Calculated properties

crystal; symmetry; system; theory; remark; threshold displacement energy (for any lasting damage) [eV]; threshold displacement energy (for a Frenkel pair, not necessarily of the struck atom) [eV]
hexagonal carborundum (SiC); P6_3mc; C primary knock-on atom (PKA), 4H, one of the inequivalent sites, 4 bonds to Si, 192-atom cell, T = 0 K, recoil ~3° off [0001], 68° off the vector to a bonded neighbor, impact parameter b = 0.2 Å for Si lying 3.1 Å ahead; r2SCAN molecular dynamics; not checked against measurements; 93.0; 93.0
BN; F-43m; recoiling N atom, bonded to 4 B, 184-atom cell at 0 K, kicked along [0.32 -0.48 1], 26° from pointing at a bonded neighbour, on a line that passes 0.6 Å from the N atom 4.4 Å ahead; r2SCAN molecular dynamics; not checked against measurements; 53.8; 53.8